Compound & Case & Method & Remark & Result \\
\hline
amorphous indium gallium zinc oxide with an atomic ratio of In:Ga:Zn = 2:3:1 & O atom (bonded to 3 In and 1 Zn; 3.06 Å from the defect) at an O vacancy (charge 0; the missing O was bonded to 2 In and 2 Ga; nearest metals Ga at 1.6 Å, In at 1.8 Å, In at 2.5 Å, Ga at 2.8 Å and Zn at 2.9 Å) & r2SCAN & such values missed their lab check; a learned potential made the glass & nuclear quadrupole coupling constant C_Q of ¹⁷O 2.94 MHz; quadrupolar asymmetry 0.89 \\
amorphous indium gallium zinc oxide with an atomic ratio of In:Ga:Zn = 4:2:3 & O atom (bonded to 4 In; 3.40 Å from the defect) at an O vacancy holding one H (charge -1; as H on metal; the missing O was bonded to 3 In and 1 Zn; nearest metals In at 2.0 Å, In at 2.0 Å, Zn at 2.3 Å, In at 2.7 Å and Zn at 3.2 Å) & r2SCAN & such values missed their lab check; a learned potential made the glass; it may ionize in a larger cell; metals trap two of the electrons, and in HSE06 such forms are almost never as stable as charge +1 & nuclear quadrupole coupling constant C_Q of ¹⁷O 2.58 MHz; quadrupolar asymmetry 0.67 \\
a-InGaO (In:Ga = 1:1) & O atom (bonded to 2 In and 1 Ga at 1.91 to 2.13 Å), quenched, defect-free, sample ID 5 & r2SCAN with semicore states & such values missed their lab check; a learned potential made the glass & nuclear quadrupole coupling constant C_Q of ¹⁷O 5.96 MHz \\
a-GaZnO (Ga:Zn = 2:1) & O atom (bonded to 2 Ga and 1 Zn; 2.71 Å from the defect) at an O vacancy holding one H (charge -1; as H on metal; the missing O was bonded to 3 Ga; nearest metals Ga at 1.5 Å, Ga at 2.0 Å, Zn at 2.7 Å, Ga at 2.8 Å and Zn at 3.4 Å) & HSE06 on r2SCAN geometries & such values missed their lab check; a learned potential made the glass; metals trap two of the electrons & nuclear quadrupole coupling constant C_Q of ¹⁷O -5.19 MHz \\
amorphous indium gallium zinc oxide with an atomic ratio of In:Ga:Zn = 1:4:1 & O atom (bonded to 4 Ga at 1.89 to 2.20 Å), quenched, defect-free, sample ID 7 & r2SCAN with semicore states & such values missed their lab check; a learned potential made the glass & nuclear quadrupole coupling constant C_Q of ¹⁷O -3.41 MHz \\
a-GaZnO (Ga:Zn = 1:2) & O atom (neighbours Zn at 1.93 Å (which has 3 O), Zn at 1.95 Å (4 O), Zn at 1.98 Å (5 O), Zn at 2.01 Å (4 O); 2.67 Å from the defect) at an O vacancy holding one H (charge -1; as H on metal; the missing O was bonded to 1 Ga and 3 Zn; nearest metals Zn at 1.8 Å, Zn at 1.9 Å, Ga at 2.3 Å, Zn at 2.4 Å and Zn at 3.3 Å) & HSE06 on r2SCAN geometries & such values missed their lab check; a learned potential made the glass; metals trap two of the electrons, and in HSE06 such forms are almost never as stable as charge +1; includes a lasting rearrangement of the glass & nuclear quadrupole coupling constant C_Q of ¹⁷O -1.51 MHz; quadrupolar asymmetry 0.28 \\
amorphous indium gallium zinc oxide with an atomic ratio of In:Ga:Zn = 5:1:6 & O atom (bonded to 1 In, 1 Ga and 1 Zn; 2.88 Å from the defect) at an O vacancy holding two H (charge +2; as one H on metal and a hydroxyl; the missing O was bonded to 4 Zn; nearest metals Zn at 1.9 Å, Zn at 1.9 Å, Zn at 2.0 Å, Zn at 2.0 Å and Ga at 3.6 Å) & LAK on r2SCAN geometries & such values missed their lab check; a learned potential made the glass & nuclear quadrupole coupling constant C_Q of ¹⁷O 4.03 MHz \\
amorphous Ga-Zn oxide (Ga:Zn = 5:1) & O atom (bonded to 2 Ga and 1 Zn at 1.78 to 1.97 Å), defect-free, quenched sample 3 & r2SCAN with semicore states & such values missed their lab check; a learned potential made the glass & nuclear quadrupole coupling constant C_Q of ¹⁷O 5.69 MHz \\
a-InGaO (In:Ga = 1:5) & O atom (bonded to 3 Ga; 2.69 Å from the defect) at interstitial H (charge -1; as H on metal; nearest metals Ga at 1.6 Å, Ga at 2.3 Å, Ga at 2.4 Å, Ga at 2.9 Å and In at 3.2 Å) & LAK on r2SCAN geometries & such values missed their lab check; a learned potential made the glass; usually not the lowest form at this charge & nuclear quadrupole coupling constant C_Q of ¹⁷O 6.28 MHz \\
amorphous In-Ga-Zn oxide (In:Ga:Zn = 4:1:1) & O atom (bonded to 4 In; 2.88 Å from the defect) at an O vacancy holding one H (charge -1; as H on metal; the missing O was bonded to 3 In; nearest metals In at 2.0 Å, In at 2.1 Å, In at 2.3 Å, In at 3.1 Å and In at 3.3 Å) & LAK on r2SCAN geometries & such values missed their lab check; a learned potential made the glass; metals trap two of the electrons, and in HSE06 such forms are almost never as stable as charge +1; includes a lasting rearrangement of the glass & nuclear quadrupole coupling constant C_Q of ¹⁷O 1.61 MHz \\
amorphous In-Ga oxide (In:Ga = 1:2) & O atom (bonded to 1 In and 3 Ga; 2.41 Å from the defect) at interstitial H (charge -1; as H on metal; nearest metals Ga at 1.7 Å, In at 1.9 Å, Ga at 3.1 Å, Ga at 3.2 Å and In at 3.2 Å) & HSE06 on r2SCAN geometries & such values missed their lab check; a learned potential made the glass; usually not the lowest form at this charge; includes a lasting rearrangement of the glass; the sign means little, as η is near 1 & nuclear quadrupole coupling constant C_Q of ¹⁷O 3.31 MHz \\
amorphous indium gallium zinc oxide with an atomic ratio of In:Ga:Zn = 2:1:2 & O atom (bonded to 1 In and 2 Zn; 3.90 Å from the defect) at interstitial H (charge -1; as a hydroxyl; nearest metals Zn at 2.3 Å, Zn at 2.4 Å, In at 2.4 Å, Zn at 2.5 Å and Ga at 3.3 Å) & r2SCAN & such values missed their lab check; a learned potential made the glass; it may ionize in a larger cell; metals trap two of the electrons, and in HSE06 such forms are almost never as stable as charge +1 & nuclear quadrupole coupling constant C_Q of ¹⁷O 5.98 MHz; quadrupolar asymmetry 0.56 \\
amorphous indium gallium zinc oxide with an atomic ratio of In:Ga:Zn = 2:1:1 & O atom (bonded to 3 In and 1 Ga; 2.63 Å from the defect) at an O vacancy holding one H (charge +1; as H on metal; the missing O was bonded to 3 In and 1 Zn; nearest metals In at 2.0 Å, Zn at 2.0 Å, In at 2.3 Å, In at 2.4 Å and Ga at 3.2 Å) & LAK on r2SCAN geometries & such values missed their lab check; a learned potential made the glass & nuclear quadrupole coupling constant C_Q of ¹⁷O -2.41 MHz \\
amorphous Ga-Zn oxide (Ga:Zn = 1:1) & O atom (bonded to 1 Ga and 2 Zn; 2.69 Å from the defect) at an O vacancy holding two H (charge 0; as two H on metals; the missing O was bonded to 2 Ga and 1 Zn; nearest metals Ga at 1.7 Å, Ga at 2.0 Å, Zn at 2.4 Å, Zn at 3.0 Å and Zn at 3.3 Å) & HSE06 on r2SCAN geometries & such values missed their lab check; a learned potential made the glass & nuclear quadrupole coupling constant C_Q of ¹⁷O 5.49 MHz \\
amorphous indium gallium zinc oxide with an atomic ratio of In:Ga:Zn = 10:1:1 & O atom (neighbours Zn at 1.88 Å (which has 3 O), In at 2.18 Å (5 O), In at 2.29 Å (6 O), In at 2.36 Å (6 O); 2.85 Å from the defect) at an O vacancy (charge +2; the missing O was bonded to 2 In and 1 Zn; nearest metals In at 2.4 Å, Zn at 2.5 Å, In at 2.6 Å, In at 3.3 Å and In at 3.6 Å) & r2SCAN & such values missed their lab check; a learned potential made the glass; the structure isn't a minimum in HSE06; includes a lasting rearrangement of the glass; the sign means little, as η is near 1 & nuclear quadrupole coupling constant C_Q of ¹⁷O 1.50 MHz; quadrupolar asymmetry 0.94 \\
amorphous indium gallium zinc oxide with an atomic ratio of In:Ga:Zn = 3:2:1 & O atom (bonded to 1 Ga and 2 Zn; 3.00 Å from the defect) at an O vacancy holding one H (charge +1; as H on metal; the missing O was bonded to 1 Ga and 3 Zn; nearest metals Ga at 1.8 Å, Zn at 2.1 Å, Zn at 2.4 Å, Zn at 2.5 Å and In at 3.2 Å) & LAK on r2SCAN geometries & such values missed their lab check; a learned potential made the glass & nuclear quadrupole coupling constant C_Q of ¹⁷O 4.09 MHz \\